Crystal  Space group  Case  Method  Remark  Result
Hf$_{0.5}$Zr$_{0.5}$O$_2$/SiO$_2$/Si(001)  -  O atom (bonded to 2 Si at 1.62 to 1.69 Å with an angle of 140°; 3.4 Å from the defect's centre; 1.0 Å into the amorphous SiO2 from the Si/SiO2 interface at the channel's upper face) at a Si dangling bond (backed by three Si) (charge -1; 0.2 Å into the Si from the Si/SiO2 interface at the channel's upper face) in a stack  r²SCAN ΔSCF on HSE06 geometries  atoms' shifts narrowly missed their lab check; one small model of the interface  O 1s core-level shift relative to the same atom in the defect-free structure -0.53 eV
the gas-phase protolysis ScBr2Cl + HCl → ScBrCl2 + HBr  -  -  collision-limit rate theory on CCSD(T)//ωB97X-D3(BJ)  the same calculation in ωB97M-V missed its lab check on rates; no saddle was found, and the real rate may be far lower  log10 k$_∞$ at 100 °C (upper limit, k$_∞$ in cm³ molecule⁻¹ s⁻¹) -9.9; log10 k$_∞$ at 200 °C (upper limit, k$_∞$ in cm³ molecule⁻¹ s⁻¹) -9.8; log10 k$_∞$ at 300 °C (upper limit, k$_∞$ in cm³ molecule⁻¹ s⁻¹) -9.7; log10 k$_∞$ at 400 °C (upper limit, k$_∞$ in cm³ molecule⁻¹ s⁻¹) -9.7
gas-phase dissociative electron attachment e⁻ + BMe2(NC4H8) → BMe(NC4H8) + CH3⁻  -  ligand: pyrrolidino  CCSD(T)//ωB97X-D3(BJ)  not checked against measurements  reaction threshold energy from thermochemistry at 0 K 4.34 eV
surface reaction SiH$_4$* + Br* → SiH$_3$* + HBr* on the Si-terminated Mo$_5$Si$_3$(110) surface  -  -  harmonic transition-state theory on rev-vdW-DF2  this method missed its lab check on barriers  lg(k$_f$/s⁻¹) at 200 °C, site-normalised, unit coverages -5.1; lg(k$_f$/s⁻¹) at 300 °C, site-normalised, unit coverages -1.8; lg(k$_f$/s⁻¹) at 400 °C, site-normalised, unit coverages 0.5; log10 of the reverse rate constant in s⁻¹ at 300 °C, per site at unit coverages 8.1
IrO2  P42/mnm  Be on Ir's site, rich limits set by the pure elements or spontaneous vacancies, ignoring other compounds  RPBE on r²SCAN geometries  not checked against measurements  heat of solution of bulk beryllium at the Ir-rich limit -2.59 eV; heat of solution of bulk beryllium at the O-rich limit -4.42 eV
Mo2C  Pbcn  Fe migration by the vacancy mechanism, on Mo's site, paired with a vacancy of Mo, axes a < c < b  PBEsol on r²SCAN geometries  not checked against measurements; activation energies built on it missed their lab check  migration barrier E$_m$ (∥ [100]) 2.66 eV; upper bound on the 3D migration barrier 2.92 eV; energy of the highest solute–vacancy exchange transition state above the lowest-energy solute–vacancy pair 2.11 eV
SiH$_2$I$_2$* dissociation into SiHI$_2$* and H* on Si-terminated NiSi$_2$(111) with 8.7 preadsorbed Cl atoms per nm²  -  supercell area of 1.15 nm²  RPBE//rev-vdW-DF2  the surface itself rearranges; the layer rearranges into a higher form than its reference, and a lower one may exist; the reactant is unbound in this method, so this means little  E$_{TS}$ − E$_{IS}$, with the adsorbed reactant as initial state 3.28 eV
O(2×1)/Mo(110) with threefold-hollow adsorption at θ_O = 0.5  -  Si atom (in SiH3; bonded to 3 H, and to O of the surface) of the adsorbed product of the step SiH3(NiPr2) → SiH3* + NiPr2*, 0.89 nm⁻² coverage  r²SCAN ΔSCF on r²SCAN+rVV10 geometries  its lab check passed, but had no case like this; the product may have lower forms  BE(Si 2p3/2) relative to the Fermi edge with single-line experimental calibration 101.41 eV
the aqueous cleavage of the Al-N bond of AlCl2(H2O)-NH2 (a cluster model of AlN) by OH⁻  -  3 further explicit waters, etchant at 1 mol/L, hydrolysis  r²SCAN-D4/SMD//B3LYP-D4  this method missed its lab check; the metal has fewer neighbors than in many solids, so may react far more easily than its film; the metal may hold too few waters; ωB97M-V's barriers on metals are below measured ones  activation free energy at 25 °C (largest rise from the reactants or any earlier minimum) 30.6 kJ/mol; common logarithm of the transition-state theory (TST) rate per bond per second in 1 molar etchant at 25 °C 7.4
monoclinic ZrO$_2$  #14  nickel-on-zirconium substitution, overall spin moment 2 μB when the defect charge is 0, 1 μB when it is -1  DD-r²SCAN  the same atoms are lower as another defect; such values missed their lab check  ħω_eff, charge state q = 0, along the 0/-1 configuration coordinate 35 meV; ΔE$_{rel}$ at q = -1, initial geometry q = 0 1.40 eV; Huang–Rhys factor in charge state -1, starting from the geometry of charge state 0 32; ħω_eff, charge state q = -1, along the 0/-1 configuration coordinate 39 meV; luminescence band width at 0 K for capture of an electron by the defect with charge 0 0.57 eV
ordered Ga$_{0.125}$Al$_{0.875}$N  #8  rhenium-on-aluminum substitution, ordered alloy, Wyckoff position 4b coordinated by 4 N atoms at 1.89 Å on average, using elemental reservoirs  HSE06  a hybrid suits this metal reservoir poorly; not checked against measurements  E$_f$(q = 0, E$_F$ = E$_{VBM}$) 7.01 eV; E$_f$(q = -1, E$_F$ = E$_{VBM}$) 11.34 eV; E$_f$(q = -2, E$_F$ = E$_{VBM}$) 16.23 eV
InP  #216  ordered Bi-for-P substitution (1 per 8 P sites), charge-neutral In$_8$P$_7$Bi cell with F$\bar{4}$3m symmetry, under [111] uniaxial tensile stress, remaining stresses zero  r2SCAN  -  ε$_{trans}$ along [1$\bar{1}$0] at ε$_{axial}$ = +1% -0.2 %; ε$_{trans}$ along [1$\bar{1}$0] at ε$_{axial}$ = +2.5% -0.5 %; ε$_{trans}$ along [1$\bar{1}$0] at ε$_{axial}$ = +5% -1.0 %; ε$_{trans}$ along [1$\bar{1}$0] at ε$_{axial}$ = +7.5% -1.4 %; ε$_{trans}$ along [1$\bar{1}$0] at ε$_{axial}$ = +10% -1.7 %; ε$_{trans}$ along [1$\bar{1}$0] at ε$_{axial}$ = +12.5% -1.9 %
amorphous indium-zinc oxide (1:2 In:Zn)  -  O atom (bonded to 2 In and 1 Zn at 1.96 to 2.06 Å), sample 5, generated by quenching, no defect introduced  HSE06 on r²SCAN geometries  such values missed their lab check; a learned potential made the glass  C_Q (e²qQ/h) of ¹⁷O 4.53 MHz
GaAs  -  oxygen–silicon defect pair (O$_{\mathrm{As}}$–Si$_{\mathrm{Ga}}$), charge -1, spin 1/2, about Cs symmetry, nucleus: As with 4 Ga at 2.44 to 2.68 Å, 2.68 Å from the atom with the most spin, mean of 2 alike  r²SCAN on HSE06 geometries  this charge is never the stable one  ⁷⁵As nuclear quadrupole coupling constant -26.8 MHz; spin-up minus spin-down electron count in the atom's Voronoi cell 0.053 electrons
hydroxylated α-Al$_2$O$_3$(0001) surface bearing 15.3 bridging OH per nm²  -  reaction O-H* + O-AlH2(NEtMe2)* → (O)2AlH(NEtMe2)* + H2 (later ligand exchange; following O-H* + AlH3(NEtMe2) → O-AlH2(NEtMe2)* + H2; the grafted Al is bonded to one O and one OH of the surface), cell area 1.37 nm²  r²SCAN+rVV10  -  ΔZPE‡ -0.13 eV
BP (F-43m) with Ge on 3.12% of the P sites (1.3×10²¹ cm⁻³)  -  periodic array of neutral dopants, at the undoped r2SCAN lattice, no spin-orbit coupling  LAK on r²SCAN geometries  the same calculation in HSE06 missed its lab check  theoretical Δ(E$_C$ − E$_V$) on doping for the host-like band edges -0.131 eV
a-InGaZnO$_4$ at a low density of 5.53 g/cm³  -  O atom (bonded to 2 In and 1 Zn; 3.32 Å from the defect) at an O vacancy with one H 2.5 Å away (charge -1; as H on metal; the missing O was bonded to 4 In; the metals nearest to the vacant site are In at 1.9 Å, In at 2.0 Å, In at 2.5 Å, In at 2.7 Å and Ga at 3.6 Å)  LAK on r²SCAN geometries  such values missed their lab check; a learned potential made the glass; metals trap two of the electrons, and in HSE06 such forms are almost never as stable as charge +1; includes a lasting rearrangement of the glass  C_Q (e²qQ/h) of ¹⁷O 4.29 MHz
amorphous In-Ga-Zn-O (In:Ga:Zn = 2:3:1)  -  Ga atom (bonded to 5 O; 2.76 Å from the defect) at an O vacancy holding two H (charge +2; as one H on metal and a hydroxyl; the missing O was bonded to 1 In and 2 Ga; nearest metals Ga at 1.9 Å, In at 1.9 Å, Ga at 3.1 Å, Ga at 3.2 Å and Ga at 3.6 Å)  r2SCAN  not checked against measurements; a learned potential made the glass; includes a lasting rearrangement of the glass; without the cell's charged background, about 0.2 eV higher per unit of positive charge; with the core hole its sign may differ  Ga 1s binding energy shift in the initial-state approximation, relative to the Ga mean in the pristine film 0.37 eV; ΔE$_B$(Ga 1s, initial state) with respect to the same site in the defect-free cell 0.11 eV
H2 adsorbed on Rh(211) precovered with 7.5 O per nm²  -  1.07 nm² cell  rev-vdW-DF2  -  d(H_ads–Rh_surf), shortest 1.71 Å; hydrogen–hydrogen bond length in the adsorbate 0.92 Å
the reaction cyclo[CH(SiCl2)CHCHCHCH]* → cyclo[CH(SiCl)CHCHCHCH]* + Cl* on Si-terminated C49-TiSi2(021) (axes a < c < b)  -  -  optB88-vdW//rev-vdW-DF2  not checked against measurements  ΔE$_r$ (each adsorbed species calculated separately) -0.58 eV
Si₂Ge≡Si• centre near the HfO$_2$/SiO$_2$/Si$_{0.75}$Ge$_{0.25}$(001) interface, Si$_{0.75}$Ge$_{0.25}$ pseudomorphically strained to Si  -  0.4 Å into the Si0.75Ge0.25 from interface 1, the upper (001) face of Si0.75Ge0.25 against SiO2, total charge -1, reaction: Si-H + H in a bond of the channel → bare Si + H2  r2SCAN  one path at one site in one model; the bonds that change differ from those named; the same calculation in HSE06 missed its lab check  forward barrier height 0.97 eV; E$_{TS}$ − E$_{FS}$ 1.28 eV; ΔE = E$_{final}$ − E$_{initial}$ -0.31 eV
WC  #187  zinc-on-carbon substitution, chemical-potential range limited by precipitation of the pure elements or by vacancies forming spontaneously, without other compounds as competing phases  RPBE on r²SCAN geometries  not checked against measurements  heat of solution of bulk zinc at the W-rich limit 6.35 eV; heat of solution of bulk zinc at the C-rich limit 6.76 eV
bixbyite In2O3  Ia-3  Ga on In's site next to Mg on In's site, charge 0, spin 1/2, on the In site with 6 O at a mean 2.18 Å and the In site with 6 O at a mean 2.19 Å, about C1 symmetry, nucleus: In with 6 O at 2.11 to 2.33 Å, 2.33 Å from the atom with the most spin  PBEsol on HSE06 geometries  a lower, rearranged state exists  NQCC of ¹¹⁵In 166 MHz; spin-up minus spin-down electron count in the atom's Voronoi cell -0.004 electrons
reconstructed hydroxylated tetragonal SrTiO$_3$(001), SrO-terminated, with OH bridging two Sr and lattice OH, after replacing 6.6 OH per nm² by Br  -  reaction OH(surface) + HBr(g) → Br(surface) + H2O(g), 1.21 nm² supercell  r²SCAN+rVV10  not checked against measurements; a rebuilt layer, which a real surface needn't reach  average reaction energy from zero to this coverage -0.72 eV; coverage-averaged reaction energy, 5.0 nm⁻² → this coverage -0.28 eV
Ti(OiPr)4 adsorbed on bare TiN(111), ending in Ti  -  intact molecule, surface coverage 0.68 nm^-2  rev-vdW-DF2  the same calculation in r2SCAN+rVV10 missed its lab check; may include a change of the slab's magnetic state; at best metastable, as a reacted form is lower in r2SCAN+rVV10  adsorption energy, negative when adsorption is favourable -4.12 eV
GaP  -  interstitial phosphorus, net spin moment: 0 μB for charge +1, 1 μB for charge 0, metastable defect configuration for charge 0  HISS  the carrier changes its orbital on the way; from an extrapolated curve; such barriers missed their lab check, and real ones can be far lower  hole capture barrier E$_b$ (classical, CCD, initial charge state q = 0) 1.64 eV
Rh interstitial in a-La$_2$Si$_2$O$_7$  -  -1 charge state, Fermi level at the middle of the gap, averaged over supercells using the most stable site in each  DD-PBE0 on r²SCAN geometries  not checked against measurements; a learned potential made the glass  solution energy with a gas-phase Rh atom as reference -0.90 eV
the reaction SiHCl3* → SiHCl2* + Cl* on Si-terminated Mo3Si(110) precovered with 3.7 N(CH3)2 per nm²  -  1.35 nm² cell  harmonic transition-state theory on RPBE//rev-vdW-DF2  the barrier may be too high, as the path starts above the reactants' lowest state; the search may have missed a lower arrangement of the layer; a lower path may have been missed; DFT didn't follow the whole path; the reactant is unbound in this method, so this means little  log10(k$_f$/s⁻¹) at 200 °C -11.5; log10(k$_f$/s⁻¹) at 300 °C -7.5; log10(k$_f$/s⁻¹) at 400 °C -4.7
alpha-quartz SiO$_2$  -  zirconium–vacancy defect pair (Zr$_{\mathrm{Si}}$–Vac$_{\mathrm{Si}}$), ground-state structure at each charge state q  HSE06  the supercell may bias an open shell's anisotropy; depends on the cell's size; not checked against measurements  slope of defect formation energy vs. (001) biaxial tensile strain, charge state -1, Fermi level at VBM 3 meV/%; lowest slope of formation energy vs. tensile strain among defect orientations, uniaxial stress along [100], charge -1, Fermi level at the valence band maximum -63 meV/%; maximum strain derivative of the defect formation energy over orientations, uniaxial tension along [100], charge state -1, Fermi level at the VBM 128 meV/%
adjacent in-plane (C_S)2 pair in free-standing monolayer 2H-WS$_2$  -  -  HSE06  such values missed their lab check  trap level E$_t$ − E$_v$ (+1/0) -0.21 eV; trap depth E$_c$ − E$_t$ (+1/0) 2.57 eV; charge-state transition energy E(+1/0) on the absolute vacuum scale -6.32 eV; trap level E$_t$ − E$_v$ (0/-1) 1.34 eV; trap depth E$_c$ − E$_t$ (0/-1) 1.02 eV; charge-state transition energy E(0/-1) on the absolute vacuum scale -4.77 eV
single Hf adatom at a close-packed step of fcc Co(100)  -  -  RPBE  the same calculation in r2SCAN+rVV10 missed its lab check on metal adatoms; the adatom is metastable, as it's lower once it enters or rearranges the surface  E$_{ad}$ at the lower side of the step edge (isolated-atom reference, negative = stable) -6.308 eV
ordered Hf$_{0.5}$Zr$_{0.5}$O$_2$  #7  tungsten–vacancy defect pair (W$_{\mathrm{Hf}}$–Vac$_{\mathrm{O}}$), polar orthorhombic phase, Hf and Zr in alternate (001) planes, charge +1, spin 1/2, on the O site with 2 Hf and 2 Zr at a mean 2.19 Å, about C1 symmetry, nucleus: O with 1 W at 2.03 Å, 1 Zr at 2.11 Å and 1 Hf at 2.12 Å, 2.03 Å from the atom with the most spin  PBEsol on HSE06 geometries  -  ¹⁷O isotropic hyperfine coupling constant 2.73 MHz; anisotropic ¹⁷O hyperfine coupling constant b (A∥ = a + 2b) -2.65 MHz; e²qQ/h for ¹⁷O -2.49 MHz; spin-up minus spin-down electron count in the atom's Voronoi cell 0.022 electrons